Simulation summary

Sc2BiSbTe6 [Cm], sheet, 2-layer | r2SCAN+rVV10 (remark: doubtful) | conduction band minimum below the vacuum level 4.50 eV